Computed values

With transition-state theory on optB88-vdW//r²SCAN+rVV10 (no better than guessing on published processes), we obtain for the initial uptake of (1-ethyl-1,4-cyclohexadiene)(ethylbenzene)ruthenium with no inhibitor on bare W(110) surface relative to amorphous SiO2 with 4.1 OH nm⁻² (precursor at 10 Pa) (remark: r2SCAN+rVV10 missed its lab check on sticking probabilities; first steps on ideal surfaces, not a film's selectivity; one patch of a glass that a learned potential made; the reference surface relaxed to a lower form; the slab has a lower form; this approach missed its lab check on selectivity; uptake on SiO2 is rough; uptake on W(110) may be too high) a lg of the substrate-to-substrate uptake rate ratio, W(110) divided by SiO2, T = 150 °C of 0.9.